When a Zn atom (bonded to 4 O; 3.20 Å from the defect) at an O vacancy holding one H (charge -1; as H on metal; the missing O was bonded to 1 In and 3 Zn; nearest metals Zn at 1.7 Å, In at 2.0 Å, Zn at 2.3 Å, Zn at 3.1 Å and Zn at 3.2 Å) in low-density amorphous InGaZnO<sub>4</sub> (4.75 g/cm³) is calculated with r2SCAN meta-GGA (remark: not checked against measurements; a learned potential made the glass; it may ionize in a larger cell; metals trap two of the electrons, and in HSE06 such forms are almost never as stable as charge +1; without the cell's charged background, about 0.2 eV higher per unit of positive charge; with the core hole its sign may differ), the initial-state Zn 1s core-level binding energy shift relative to the Zn average in the defect-free film is -0.16 eV and the defect-induced initial-state shift in the Zn 1s binding energy of the same atom is -0.14 eV.
We ran GGA-PBEsol on the W_3 cluster on α-cristobalite SiO<sub>2</sub>(101) with 4.9 Si-CH<sub>3</sub> groups per nm² (unreacted with the surface) (remark: the same calculation in r2SCAN+rVV10 missed its lab check; rests on an intact structure that is metastable against reacting with the surface; the flat form isn't level) and found that its energy of the heaped or upright form less the flat-lying form is -0.55 eV.
When the reaction Hf(THF)2* + 4 Cl* → Hf vacancy + HfCl4(THF)2(g) at a top Hf atom (originally bonded to 4 O and 3 Cl) on m-HfO<sub>2</sub>(-111) chlorinated to 9.2 Cl per nm² (1.31 nm² cell) is calculated with HSE06-D3(BJ)//r²SCAN+rVV10 (remark: not checked against measurements; a state may be metastable; crowded by its periodic images; includes the strain of a crowded layer; may include a rearrangement of the surface), the energy required for desorption of the etch product is 2.08 eV.